First-principles data

crystal, space group, functional, mean intraband plasma frequency [eV]
CsAu3Cd4, "P4/mmm, no. 123", "r²SCAN+rVV10, from the Fermi surface", 4.58
KScI3, "P63/mmc, no. 194", "r²SCAN+rVV10, from the Fermi surface", 1.80
ThAlH2, "Cmcm, no. 63", "r²SCAN+rVV10, from the Fermi surface", 4.93
Th2Zr3Si4, "P21/c, no. 14", "r²SCAN, from the Fermi surface", 2.17
YAuGe, P-6m2, "r²SCAN, from the Fermi surface", 1.66